Calculated properties

With binary-encounter-Bethe (BEB) theory on Hartree-Fock orbitals with an ωB97M-V threshold, we obtain for gaseous VCl3I (name: trichloroiodovanadium) (remark: not checked against measurements; its ionization threshold is unsure) a total electron-impact ionization cross section Q_ion(10 eV) of 0.0166 Å², a total electron-impact ionization cross section Q_ion(12 eV) of 0.400 Å² and a total electron-impact ionization cross section Q_ion(15 eV) of 2.12 Å².
With LAK ΔSCF on r2SCAN geometries, we obtain for an O atom (neighbours Ga at 1.86 Å (which has 4 O), Ga at 1.88 Å (4 O), Zn at 2.04 Å (4 O); 3.5 Å from the defect) at an O vacancy (charge 0; the missing O was bonded to 2 Ga and 1 Zn; nearest metals Ga at 1.2 Å, Ga at 1.7 Å, Zn at 2.7 Å, Ga at 3.1 Å and Zn at 3.3 Å) in amorphous oxide of Ga and Zn in the atomic ratio 1:1 (remark: not checked against measurements; a learned potential made the glass) a XPS chemical shift ΔEb of the O 1s level relative to its mean in the defect-free film of 0.28 eV.